Formula, Symmetry, Method, Result
Cl3NSmY, "C2/m, #12", r²SCAN, Y–N nearest-neighbor distance 2.23 Å; Sm–N nearest-neighbor distance 2.35 Å; Y–Cl nearest-neighbor distance 2.75 Å; Sm–Cl nearest-neighbor distance 2.82 Å
BrLiO3S, "C2/m, #12", r2SCAN+rVV10, S–O nearest-neighbor distance 1.44 Å; Li–O nearest-neighbor distance 1.90 Å; S–Br nearest-neighbor distance 2.22 Å
Rh3Zn2, "P4/mmm, #123", r²SCAN, Rh–Zn nearest-neighbor distance 2.57 Å; shortest Rh–Rh bond length 2.68 Å
beta-wolfram, -, r²SCAN, shortest W–W bond length 2.53 Å
Al3Bi5Br12, "R-3c, #167", r2SCAN+rVV10, Al–Br nearest-neighbor distance 2.30 Å; shortest Bi–Bi bond length 3.04 Å
Ni3PdSb4Sr2, "P-4m2, #115", r²SCAN, Ni–Sb nearest-neighbor distance 2.55 Å; Pd–Sb nearest-neighbor distance 2.66 Å; Sr–Ni nearest-neighbor distance 3.39 Å
HfMnTa, "Imma, #74", r²SCAN, Ta–Mn nearest-neighbor distance 2.61 Å; Hf–Mn nearest-neighbor distance 2.95 Å
LaRhGa11, C2/m, r²SCAN, shortest Ga–Ga bond length 2.58 Å; Rh–Ga nearest-neighbor distance 2.58 Å; La–Ga nearest-neighbor distance 3.31 Å
C15H13Br2MnN3, "P-1, #2", r2SCAN+rVV10, N–H nearest-neighbor distance 1.02 Å; H–C nearest-neighbor distance 1.08 Å; N–C nearest-neighbor distance 1.32 Å; shortest C–C bond length 1.37 Å; N–Mn nearest-neighbor distance 2.23 Å; Mn–Br nearest-neighbor distance 2.60 Å
BaCuGe3, "I4mm, #107", r²SCAN, Cu–Ge nearest-neighbor distance 2.52 Å; Ba–Ge nearest-neighbor distance 3.41 Å
B2CuTi2, "Cmmm, #65", r²SCAN, shortest B–B bond length 1.76 Å; Cu–B nearest-neighbor distance 2.24 Å; Ti–B nearest-neighbor distance 2.34 Å
TbReB4, Pbam, r²SCAN, shortest B–B bond length 1.74 Å; Re–B nearest-neighbor distance 2.32 Å; Tb–B nearest-neighbor distance 2.67 Å
Fe3RhIr12, P4/mmm, r²SCAN, Fe–Ir nearest-neighbor distance 2.68 Å; shortest Ir–Ir bond length 2.69 Å; Rh–Ir nearest-neighbor distance 2.69 Å
C14H10Cl2N2O, "P-1, #2", r2SCAN+rVV10, H–N nearest-neighbor distance 1.01 Å; C–H nearest-neighbor distance 1.08 Å; C–O nearest-neighbor distance 1.24 Å; C–N nearest-neighbor distance 1.27 Å; shortest C–C bond length 1.38 Å; C–Cl nearest-neighbor distance 1.73 Å
Cl2CrHg, "C2/m, #12", r2SCAN+U+rVV10, Cr–Cl nearest-neighbor distance 2.36 Å; Hg–Cr nearest-neighbor distance 2.92 Å
AgAsPd2, "P4/mmm, #123", r²SCAN, Pd–As nearest-neighbor distance 2.66 Å; Pd–Ag nearest-neighbor distance 2.85 Å
Mo3Nb4Ta4, "C2/m, #12", r²SCAN, Nb–Mo nearest-neighbor distance 2.74 Å; Ta–Mo nearest-neighbor distance 2.76 Å
Ac4LiO12Ti3, "P-1, #2", r2SCAN+U, Ti–O nearest-neighbor distance 1.92 Å; Li–O nearest-neighbor distance 2.09 Å; Ac–O nearest-neighbor distance 2.52 Å
ErK3La2Se6, "C2/m, #12", r2SCAN+rVV10, Er–Se nearest-neighbor distance 2.87 Å; La–Se nearest-neighbor distance 3.01 Å; K–Se nearest-neighbor distance 3.27 Å
In3La3Ni2, "C2/m, #12", r²SCAN, La–Ni nearest-neighbor distance 2.64 Å; Ni–In nearest-neighbor distance 2.64 Å; La–In nearest-neighbor distance 3.32 Å
GaLa2NSr, "P4/mmm, #123", r2SCAN+rVV10, La–N nearest-neighbor distance 2.53 Å; Sr–N nearest-neighbor distance 2.57 Å; Sr–Ga nearest-neighbor distance 3.57 Å
Cl6HgK2Mn, "P-1, #2", r2SCAN+U+rVV10, Mn–Cl nearest-neighbor distance 2.51 Å; Hg–Cl nearest-neighbor distance 2.62 Å; K–Cl nearest-neighbor distance 3.12 Å
Ag3Al, "I4/mmm, #139", r²SCAN, shortest Ag–Ag bond length 2.85 Å; Ag–Al nearest-neighbor distance 2.85 Å
Ba3Zn2Ge4, C2/m, r²SCAN, Zn–Ge nearest-neighbor distance 2.48 Å; Ba–Ge nearest-neighbor distance 3.46 Å; Ba–Zn nearest-neighbor distance 3.48 Å